Calculated properties

When a (010)-oriented InAl2N3 surface in Cc, monoclinic (4.9 Å slab) is calculated with DFT-LDA (remark: doubtful: it includes the strain energy of another functional's geometry), the surface energy γ is 2.20 J/m2.
When a (101)-oriented VWPd4 surface in P4/mmm, tetragonal (10.6 Å slab) is calculated with r2SCAN+rVV10 (remark: doubtful: the run may have ended in a false, metastable or unconverged electronic or spin state), the spin polarization near E_F is 19.89 % and the largest single-site spin moment (m_max) is 1.887 μ_B.